Task: estimate the HSE06 result for O vacancy in the vicinity of the a-HfO2/a-La2O3 interface (a-HfO2 side, 0.4 Å from interface 2, local coordination 3 Hf + 1 La) (remark: one site in one model; a metastable level; not converged with the cell's size; this method missed its lab check; includes rebonding).
Answer: unrelaxed trap level (+1 → 0, initial-state geometry) above the valence band top of amorphous La2O3 4.72 eV, E_rel (q: +1 → 0, after the vertical transition) 1.21 eV, unrelaxed trap level (0 → +1, initial-state geometry) above the valence band top of amorphous La2O3 1.84 eV, E_rel (q: 0 → +1, after the vertical transition) 1.68 eV and 1D configuration coordinate offset ΔQ, charge states +1/0 23.3 amu^½ Å